Simulation summary

- regular As-As bond + 2 F, near the Al<sub>2</sub>O<sub>3</sub>/In<sub>0.5</sub>Ga<sub>0.5</sub>As(001) interface, As-terminated, in In<sub>0.5</sub>Ga<sub>0.5</sub>As, 1.2 Å from the lower As-terminated In<sub>0.5</sub>Ga<sub>0.5</sub>As(001)/Al<sub>2</sub>O<sub>3</sub> interface (no. 2): HSE06 (remark: one site in one model; a lower state of another sort isn't counted; the passivant doesn't stay bonded at the defect; includes a wider rearrangement of the stack; not checked against measurements) binding energy (positive if bound) relative to 2 separate atoms of interstitial F 8.6 Å into the In0.5Ga0.5As (Fermi level at mid-gap of In0.5Ga0.5As) 3.22 eV, binding energy (positive if bound) relative to 2 separate atoms of interstitial F 8.6 Å into the In0.5Ga0.5As (Fermi level at the CBM of In0.5Ga0.5As) 3.10 eV